Computed values

HSE06 predicts that a neutral P antisite on the In site (P<sub>In</sub>) (site 4 of 4) in ordered InP<sub>0.625</sub>As<sub>0.25</sub>Sb<sub>0.125</sub> (No. 38) (32 atoms per supercell, pure elements as reference) (remark: doubtful: it includes the strain energy of another functional's geometry) has a formation energy of 3.05 eV.
OFR2 gives a neutral Se antisite on the Te site (Se<sub>Te</sub>) in ordered YTe<sub>0.5</sub>Se<sub>0.5</sub> (No. 99) (32 atoms per supercell, pure elements as reference) (remark: doubtful: it includes the strain energy of another functional's geometry) a formation energy of -0.82 eV.
LDA gives a neutral Cl-on-Br antisite in Tl2WCl4Br2 (C2/m) (36-atom cell, from the pure elements) (remark: doubtful: it includes the strain energy of another functional's geometry) a formation energy of -0.21 eV.
PBEsol predicts that a neutral Sc antisite on the Ga site (Sc<sub>Ga</sub>) in CoGaSc<sub>2</sub> (No. 225) (32 atoms per supercell, pure elements as reference) (remark: not the ground state) has a formation energy of 2.46 eV.
SevenNet-l3i5 (machine-learned potential) gives a neutral N vacancy in TiNb3CN3 (Pm-3m) (32-atom cell, from the pure elements) a formation energy of 2.00 eV.
HSE06 gives a neutral vacancy on the Pt sublattice (V<sub>Pt</sub>) in La<sub>2</sub>Pt<sub>2</sub>Y (No. 127) (30 atoms per supercell, pure elements as reference) (remark: doubtful: it includes the strain energy of another functional's geometry) a formation energy of 2.77 eV.
PET-OMat-S (machine-learned potential) gives a neutral W antisite on the Cr site (W<sub>Cr</sub>) in CrN<sub>4</sub>V<sub>2</sub>W (No. 187) (32 atoms per supercell, pure elements as reference) a formation energy of 0.36 eV.
MS0 gives a neutral vacancy on the La sublattice (V<sub>La</sub>) in LaN<sub>2</sub> (No. 139) (La-rich limit, 24-atom supercell) a formation energy of 4.59 eV.
TM predicts that a neutral Ta antisite on the Hf site (Ta<sub>Hf</sub>) in ordered HfTa<sub>0.5</sub>Nb<sub>1.5</sub>C<sub>3</sub> (No. 164) (36 atoms per supercell, pure elements as reference) (remark: doubtful: it includes the strain energy of another functional's geometry) has a formation energy of 0.94 eV.
HSE06 predicts that a neutral vacancy on the O sublattice (V<sub>O</sub>) (site 6 of 8) in In<sub>2</sub>Mg<sub>3</sub>O<sub>8</sub>Sn (No. 8) (28 atoms per supercell, pure elements as reference) (remark: doubtful: it includes the strain energy of another functional's geometry) has a formation energy of 3.88 eV.
r2SCAN predicts that a neutral As vacancy in a sheet of SrGe2As2 (35-atom cell, from the pure elements) has a formation energy of 2.82 eV.
optB88-vdW gives a neutral Se antisite on the Pt site (Se<sub>Pt</sub>) (site 1 of 5) in ordered PtS<sub>0.2</sub>Se<sub>1.6</sub>Te<sub>0.2</sub> (No. 156) (45 atoms per supercell, pure elements as reference) (remark: doubtful: it includes the strain energy of another functional's geometry) a formation energy of 1.55 eV.
PBEsol predicts that a neutral Al-on-Ni antisite in NbCoNiAl (F-43m) (32-atom cell, from the pure elements) has a formation energy of 0.56 eV.
SevenNet-l3i5 (machine-learned potential) predicts that a neutral F interstitial defect (F<sub>i</sub>) in ordered In<sub>0.75</sub>Al<sub>0.25</sub>P<sub>0.75</sub>As<sub>0.25</sub> (No. 8) (32 atoms per supercell, pure elements as reference) has a formation energy of -2.82 eV.
HSE06 predicts that a neutral O interstitial defect (O<sub>i</sub>) in Al<sub>2</sub>Au<sub>4</sub>CuMg (No. 166) (32 atoms per supercell, pure elements as reference) (remark: doubtful: it includes the strain energy of another functional's geometry) has a formation energy of -1.74 eV.
HSE06 predicts that a neutral Ni-on-Al antisite (site 4 of 7) in Rh3CoNi3Al7 (P1) (28-atom cell, from the pure elements) (remark: doubtful: it includes the strain energy of another functional's geometry) has a formation energy of 1.73 eV.
PBEsol predicts that a neutral vacancy on the S sublattice (V<sub>S</sub>) (site 1 of 4) in ordered Cd<sub>0.25</sub>Zn<sub>0.75</sub>S (No. 8) (32 atoms per supercell, pure elements as reference) has a formation energy of 3.17 eV.
BEEF-vdW predicts that a neutral vacancy on the Nb sublattice (V<sub>Nb</sub>) (site 1 of 6) in C<sub>2</sub>N<sub>5</sub>Nb<sub>6</sub>W (No. 1) (28 atoms per supercell, pure elements as reference) (remark: doubtful: it includes the strain energy of another functional's geometry) has a formation energy of 3.61 eV.
HSE06 gives the neutral Sc self-interstitial (Sc<sub>i</sub>) in ordered YSc<sub>1.5</sub>In<sub>0.5</sub>N<sub>3</sub> (No. 25) (24 atoms per supercell, pure elements as reference) (remark: doubtful: it includes the strain energy of another functional's geometry) a formation energy of 4.86 eV.
r2SCAN gives a neutral Ga antisite on the Al site (Ga<sub>Al</sub>) (site 3 of 4) in Al<sub>4</sub>AsGa<sub>2</sub>Sb<sub>5</sub> (No. 156) (36 atoms per supercell, pure elements as reference) a formation energy of 0.30 eV.
r2SCAN gives a neutral vacancy on the Sb sublattice (V<sub>Sb</sub>) in Mn<sub>2</sub>SbTi (No. 225) (32 atoms per supercell, pure elements as reference) (remark: doubtful) a formation energy of 2.41 eV.
PBEsol predicts that a neutral Sn antisite on the Ir site (Sn<sub>Ir</sub>) (5-fold site) in CaIr<sub>2</sub>Sn<sub>2</sub> (No. 129) (30 atoms per supercell, pure elements as reference) has a formation energy of 0.84 eV.
HSE06 predicts that a neutral H interstitial defect (H<sub>i</sub>) in Ba<sub>2</sub>CuO<sub>4</sub> (No. 139) (35 atoms per supercell, pure elements as reference) (remark: doubtful: it includes the strain energy of another functional's geometry) has a formation energy of -1.82 eV.
PBEsol gives a neutral H interstitial in InGa2AlSb4 (I-42m) (32-atom cell, from the pure elements) a formation energy of 1.21 eV.